Calculated properties

compound, space group, system, functional, remark, result
monoclinic VTiHf2O8, #12, -0.8% (001) biaxial strain, PBE, doubtful, density of states within about 0.4 eV of the Fermi level 0.247 states/eV per atom; spin polarisation near the Fermi level 98.50 %
MnFeCoPt, Pmm2, -, SCAN, -, density of states within about 0.4 eV of the Fermi level 0.603 states/eV per atom; spin polarisation near the Fermi level -16.56 %; largest spin moment on one atom 3.594 μB
trigonal WTa4N4Cl4, #156, -, rev-vdW-DF2, -, density of states within about 0.4 eV of the Fermi level 0.522 states/eV per atom
hexagonal chromium diboride, #194, external pressure of 8 GPa, optB88-vdW, -, density of states within about 0.4 eV of the Fermi level 0.357 states/eV per atom
trigonal Si3C2Ge, #156, external pressure of 1.5 GPa, LDA, -, density of states within about 0.4 eV of the Fermi level 0.205 states/eV per atom
monoclinic Ti3SiSe8, #12, "-2.4% (100) biaxial strain, out-of-plane dimension fixed", PBE, -, density of states within about 0.4 eV of the Fermi level 0.343 states/eV per atom
orthorhombic Mo3C2, #62, in the unit cell of Cr3C2, r2SCAN, -, density of states within about 0.4 eV of the Fermi level 0.351 states/eV per atom
Ti5Mo2C3N4, Cm, "+3% biaxial strain in the (001) plane, other dimensions held", PBE, -, density of states within about 0.4 eV of the Fermi level 0.442 states/eV per atom
orthorhombic MoW2NbSe8, #25, -1.5% (010) biaxial strain, GFN1-xTB (tight binding), "doubtful: the average over energy may be far from the value at the Fermi level itself, and can even change the other way", density of states within about 0.4 eV of the Fermi level 0.311 states/eV per atom
tetragonal NiCoFe2, #123, external pressure of 7.5 GPa, SCAN, -, density of states within about 0.4 eV of the Fermi level 0.799 states/eV per atom; spin polarisation near the Fermi level -67.19 %; largest spin moment on one atom 2.925 μB
trigonal Ni8NbTa3, #156, -, LAK, -, density of states within about 0.4 eV of the Fermi level 1.187 states/eV per atom
Mo5CrN6, C2/m, "-3% biaxial strain in the (001) plane, other dimensions held", LDA, -, density of states within about 0.4 eV of the Fermi level 0.522 states/eV per atom
orthorhombic AlCu2Ti3, #59, uniaxially strained by +0.8% along [010], r2SCAN, -, density of states within about 0.4 eV of the Fermi level 0.529 states/eV per atom
trigonal Nb2Ta3HfN6, #156, in the unit cell of HfZr3Nb2N6, PBE, -, density of states within about 0.4 eV of the Fermi level 0.417 states/eV per atom
trigonal MoSiC2, #156, "P3m1 ordered phase, 38% dissimilar pairs", r2SCAN, -, density of states within about 0.4 eV of the Fermi level 0.395 states/eV per atom
orthorhombic WNbO5, #26, -, PBE, -, density of states within about 0.4 eV of the Fermi level 0.291 states/eV per atom